{"compound": "Cr5Si", "space_group": "Cmmm", "method": "r2SCAN", "Poisson coefficient": 0.13, "K [GPa]": 108, "A^U": 0.11}
{"compound": "V2CrPd8", "space_group": "C2/m", "method": "r2SCAN+SOC", "magnetocrystalline anisotropy K [MJ/m³]": 0.67, "MAE [meV per magnetic atom]": 0.23}
{"compound": "Cu3Si", "space_group": "Pmmn", "system": "neutral Si monovacancy (V_Si), Si-rich chemical potentials", "method": "r2SCAN", "unrelaxed E_form [eV]": 1.36}
{"compound": "AgFeF4", "space_group": "Pmna", "method": "r2SCAN+SOC", "magnetocrystalline anisotropy K [MJ/m³]": 0.16, "MAE [meV per magnetic atom]": 0.082}
{"compound": "Sr2RuIrIn4", "space_group": "Amm2", "method": "r2SCAN", "absolute value of eQV_zz/h at the iridium nucleus [MHz]": 205, "highest nuclear quadrupole resonance frequency of iridium [MHz]": 109}
{"compound": "Os2B3", "space_group": "P63/mmc", "method": "r2SCAN", "principal EFG component V_zz at the Os site [×10²¹ V/m²]": -15.7, "electric field gradient asymmetry η at the osmium nucleus": 0.00, "absolute value of eQV_zz/h at the osmium nucleus [MHz]": 327, "highest nuclear quadrupole resonance frequency of osmium [MHz]": 164}
{"compound": "orthorhombic Ta3N5(110) on top of hexagonal BaTiSi3O9(11-20)", "method": "r2SCAN+rVV10", "interfacial work of separation [J m⁻²]": 1.35, "interfacial dipole shift [eV]": -0.35}
{"compound": "AuIrF6", "space_group": "P-1", "method": "r2SCAN+rVV10", "absolute value of eQV_zz/h at the iridium nucleus [MHz]": 551, "highest nuclear quadrupole resonance frequency of iridium [MHz]": 302}
{"compound": "La4RuAu", "space_group": "C2/c", "method": "r2SCAN", "principal EFG component V_zz at the Ru site [×10²¹ V/m²]": 11.3, "electric field gradient asymmetry η at the ruthenium nucleus": 0.50, "absolute value of eQV_zz/h at the ruthenium nucleus [MHz]": 125, "highest nuclear quadrupole resonance frequency of ruthenium [MHz]": 36.0, "principal EFG component V_zz at the Au site [×10²¹ V/m²]": 19.5, "electric field gradient asymmetry η at the gold nucleus": 0.58}
{"compound": "Y2WO6", "space_group": "P212121", "system": "conduction electrons", "method": "HSE06", "max. power factor/τ (T = 300 K) [×10¹⁰ W/(m K² s)]": 4.2, "max. power factor/τ (T = 600 K) [×10¹⁰ W/(m K² s)]": 5.1, "max. power factor/τ (T = 900 K) [×10¹⁰ W/(m K² s)]": 5.6}
{"compound": "Ca6Mg2N", "space_group": "Fm-3m", "method": "r2SCAN", "principal EFG component V_zz at the Ca site [×10²¹ V/m²]": -3.25, "electric field gradient asymmetry η at the calcium nucleus": 0.00, "absolute value of eQV_zz/h at the calcium nucleus [MHz]": 3.21, "highest nuclear quadrupole resonance frequency of calcium [MHz]": 0.687, "principal EFG component V_zz at the Mg site [×10²¹ V/m²]": 0.00, "principal EFG component V_zz at the N site [×10²¹ V/m²]": 0.00}
{"compound": "CaGaIrO6", "space_group": "P-31c", "method": "r2SCAN", "principal EFG component V_zz at the Ir site [×10²¹ V/m²]": 9.17, "electric field gradient asymmetry η at the iridium nucleus": 0.55, "absolute value of eQV_zz/h at the iridium nucleus [MHz]": 181, "highest nuclear quadrupole resonance frequency of iridium [MHz]": 94.9}